MoIr5Al4 (P4/mmm) was studied in BEEF-vdW, where its volume equals 14.0 Å³/atom.

SiSSe (Cmmm) (pressure: 8 GPa) was studied in PET-MAD-S 1.6+D3(BJ) (machine-learned potential), where its volume equals 19.6 Å³/atom.

Within r²SCAN+SOC, La2GaSe (R-3m) is found to have a volume of 30.1 Å³/atom.

Within r²SCAN, ZnSnP2 (P-4m2) (+0.8% biaxial strain in the (001) plane) is found to have a volume of 22.7 Å³/atom.

LaOs2Si2 (I4/mmm) was studied in MACE-MPA-0 (machine-learned potential), where its volume equals 18.2 Å³/atom.

Within MS-B86bl, PtB3 (P-6m2) is found to have a volume of 8.8 Å³/atom.

Within GGA-PBEsol, NaAg2BiCl6 (R3) is found to have a volume of 25.3 Å³/atom.

Rb3K3Te2SSe3 (R3) was studied in GGA-PBEsol, where its volume equals 37.5 Å³/atom.

Within GGA-PBEsol, Cd3PBrI2 (Pm) (uniaxial strain ∥ [010]: +1.5%) is found to have a volume of 34.4 Å³/atom.

RbAcTe2 (P63/mmc) was studied in HSE, where its volume equals 43.9 Å³/atom.

HfIrGe (P-6m2) was studied in r²SCAN, where its volume equals 16.5 Å³/atom.

Within SevenNet-0 (machine-learned potential), NaRuF6 (P312) is found to have a volume of 15.6 Å³/atom.

Within BEEF-vdW, SrHgSn (P6_3mc) (uniaxial strain ∥ [0001]: +1%) is found to have a volume of 31.2 Å³/atom.

Within Hartree-Fock, Ga3AlAs2Sb2 (R3m) (uniaxial strain ∥ [1-100]: +1%) is found to have a volume of 27.1 Å³/atom.

Within HSE, TaRu5 (Cmmm) is found to have a volume of 14.1 Å³/atom.

Within GGA-PBEsol, MgV2S6 (C2/m) (biaxial ε∥ = -1.5%, (001) plane) is found to have a volume of 21.8 Å³/atom.

In3PAsSb (C222_1) was studied in r²SCAN, where its volume equals 29.6 Å³/atom.

Within r²SCAN+SOC, A15 Mo3Sn (Pm-3n) is found to have a volume of 16.5 Å³/atom.

Within GGA-PBEsol, Pb4CGe3 (P3m1) is found to have a volume of 26.6 Å³/atom.

Ba2ZnAgN (P4/mmm) was studied in SevenNet-0 (machine-learned potential), where its volume equals 26.8 Å³/atom.

SbCrF6 (R-3) was studied in r²SCAN+rVV10, where its volume equals 13.6 Å³/atom.

Within r²SCAN+D3(BJ)-ATM+SOC, LaAg4Zn2 (I4/mmm) is found to have a volume of 18.8 Å³/atom.

Within SCAN+rVV10, CaAl2SiGeO8 (P3) is found to have a volume of 13.1 Å³/atom.

CdSbBr (P2_1/m) was studied in rVV10, where its volume equals 31.7 Å³/atom.